Simulation summary

Calculations on Ge3Si3N8 (P-6) with GLLB-SC yield a computed bandgap energy of 5.15 eV. With PBEsol, we obtain for WMoO6 (Amm2) (-2% biaxial strain in the (001) plane) an a-axis lattice constant of 7.244 Å, a b-axis lattice constant of 5.377 Å, a unit-cell parameter c of 5.635 Å, a crystal density of 5.686 g cm⁻³, an average nearest-neighbor distance of 1.777 Å and a shortest bond length from Mo to its first coordination sphere of 1.730 Å. Calculations on WMo2ReSe8 (P-6m2) with PBE+D3(BJ) yield a largest atomic spin magnetic moment of 0.000 Bohr magnetons. Calculations on Th2Sn (I4/mcm) with PET-MAD-S 1.6 (machine-learned potential) yield a Hill-averaged shear modulus G_H of 25.85 GPa, a VRH-averaged elastic modulus E of 68.33 GPa, an elastic stiffness c11 of 98.90 GPa, an elastic stiffness c12 of 48.99 GPa, an elastic stiffness c13 of 50.70 GPa and an elastic stiffness c33 of 78.71 GPa.